Simulation summary

When the (10-10) surface of Ni3LaSi2 (P63/mmc) (10.2 Å thick film) is calculated with r2SCAN, the theoretical E_gap is 0.00 eV.

We ran PBEsol on a neutral Co vacancy (site 2 of 4) in Zr3Co8Ni (Cm) (36-atom cell, from the pure elements) (remark: doubtful: it relaxed to a cell whose proportions differ from the given one's by over 8%) and found that its ΔEf is 2.00 eV.

When the (100) surface of NiPd4Fe4 (I4/mmm) (8.0 Å thick film) is calculated with EAM (force field), the surface energy σ is 1.87 J m-2.

When NiCoFe14 (I4/mmm) is calculated with PBEsol+SOC, the magnetization M is 2.21 μB per atom.

We ran PBEsol on the (100) surface of SrIrGe3 (I4mm) (6.7 Å film) and found that its surface energy σ is 1.03 J m-2.

We ran HSE06 on PtRuTa2 (C2/m) and found that its DOS within ~0.2 eV of EF is 0.531 states/eV per atom.

We ran HSE06 on the (11-20) surface of Ga2Mo3VC2 (P3m1) (4.5 Å thick film) (remark: doubtful: it includes the strain energy of another functional's geometry) and found that its surface energy σ is 2.45 J m-2.

When the (001) surface of BaScAuTe3 (P21/m) (9.6 Å film) is calculated with PET-OMAD-S (machine-learned potential), the surface energy σ is 0.28 J m-2.